clean ruthenium (0001) surface, (cyclopentadienyl)tris(dimethylamido)hafnium adsorbed on a full inhibitor layer of thiophene (bound by thiophene → C4H4S*; 2.5 per nm²), less one molecule per cell,, 1.57 nm² cell by r2SCAN+rVV10 => d_min(Hf_molecule–S_inhibitor) 3.19 Å, h(Hf) of the precursor above the uppermost heavy atom of the unperturbed layer 2.5 Å, Bader charge of the adsorbate 0.08 e
clean copper (111) surface, HfCl4 adsorbed on a full inhibitor layer of methanethiol (bound by MeSH → CH3S* + ½ H2; 6.1 per nm²), 1.48 nm² cell by r2SCAN+rVV10 (remark: the inhibitors move aside, over an unknown barrier) => d_min(Hf_molecule–S_inhibitor) 2.70 Å, h(Hf) of the precursor above the uppermost heavy atom of the unperturbed layer 1.0 Å, Bader charge of the adsorbate -0.22 e